Simulation summary

CH$_3$CHNCH$_3$* → CH$_3$CNCH$_3$* + H*, Al/Cu-terminated θ-CuAl$_2$(101)
functional: harmonic transition-state theory on rev-vdW-DF2
remark: this method missed its lab check on barriers
log10(k$_f$/s⁻¹) at 200 °C: 5.9
log10(k$_f$/s⁻¹) at 300 °C: 7.3
log10(k$_f$/s⁻¹) at 400 °C: 8.3
log10 of the reverse rate constant in s⁻¹ at 300 °C, per site at unit coverages: 6.8
reactive sticking coefficient at 300 °C (log10): -0.2

alpha-Al2O3 (R-3c), Mo on Al's site, charge +1, spin 1, about C1 symmetry, nucleus: Al with 6 O at 1.83 to 1.99 Å, 3.54 Å from the atom with the most spin, mean of 2 alike
functional: DD-PBE0 on HSE06 geometries
remark: the isotropic part lacks core polarization
²⁷Al isotropic hyperfine coupling constant: 5.64 MHz
axial part b of the aluminum-27 hyperfine interaction (A∥ = A$_{iso}$ + 2b): 0.80 MHz

ferroelectric LiNbO3 (R3c), Ag on Li's site
functional: HSE06 hybrid DFT
minimum Ag–O interatomic distance in charge state +4: 1.97 angstrom
off-centre displacement of the Ag atom at charge +4: 0.24 angstrom
minimum Ag–O interatomic distance in charge state +3: 2.00 angstrom
off-centre displacement of the Ag atom at charge +3: 0.18 angstrom
minimum Ag–O interatomic distance in charge state +2: 2.14 angstrom
off-centre displacement of the Ag atom at charge +2: 0.11 angstrom

bilayer of GaSe-type Ga2SSe (Se-Ga-Ga-S from the bottom) on GaSe in AbbA BccB stacking, atomic planes listed from the bottom, A/B/C for anions, layers strained to share one in-plane unit cell
functional: optB86b-vdW
remark: not checked against measurements
electrostatic potential of the top vacuum region relative to the bottom one: -288.3 mV
interlayer shear mode frequency in the rigid-layer approximation: 13.6 cm^-1
rigid-layer LBM frequency: 25.9 cm^-1

2-atom aluminum cluster supported on β-Si$_3$N$_4$(10$\bar{1}$0) bearing 4.5 NH$_2$ and 4.5 NH per square nanometre, most stable configuration found, no reaction with the surface
functional: rev-vdW-DF2
remark: the same calculation in r2SCAN+rVV10 missed its lab check; may include a change of the surface itself
energy gain per atom on clustering of isolated adatoms (positive if clustering is favourable): 0.43 eV
detachment energy of one atom to an isolated adatom: 0.85 eV

hydroxylated monoclinic ZrO2(-111), with 2.3 terminal OH, 2.3 bridging OH and 2.3 H2O per nm², reaction O-H* + Ta(NMe2)5 → O-Ta(NMe2)4* + HNMe2 (first ligand exchange), 1.33 nm² cell
functional: RPBE//r2SCAN+rVV10
remark: not checked against measurements
adsorption energy before reaction, E(adsorbed) − E(separated): 0.86 eV
energy of reaction between isolated reactants and isolated products: 0.53 eV
overall reaction energy at the best site found, separated reactants to separated products: 1.28 eV
pre-desorption reaction energy, from separated reactants to adsorbed products: 1.25 eV
desorption energy E$_{des}$ (gaseous product): -0.72 eV

α-cristobalite SiO2(101) with 4.9 single silanols per nm², reaction O-H* + Si(OMe)4 → O-Si(OMe)3* + MeOH (first ligand exchange), 1.63 nm² cell
functional: RPBE//r2SCAN+rVV10
remark: not checked against measurements
E(pre-reaction complex) − E(surface) − E(gas-phase reactant): 0.02 eV
E(separated products) − E(separated reactants): -0.21 eV
reaction energy ΔE at the best site sampled, with reactants and products at infinite separation: -0.20 eV
pre-desorption reaction energy E$_{rxn}$ (vs. separated reactants): 0.07 eV
desorption energy of the gaseous byproduct: -0.28 eV

hexagonal BN, B$_{N}$–B$_{N}$ center, at the measured lattice, charge -1, spin 1/2, about Cs symmetry, nucleus: N with 3 B at 1.46 to 1.51 Å, 2.74 Å from the atom with the most spin, mean of 2 alike
functional: PBEsol on HSE06 geometries
¹⁴N isotropic hyperfine coupling constant: 0.00 MHz
¹⁴N anisotropic hyperfine constant b (A∥ = a + 2b): 0.51 MHz
¹⁴N nuclear quadrupole coupling constant: 0.00 MHz
integrated spin magnetization in the atom's Voronoi volume: 0.010 electrons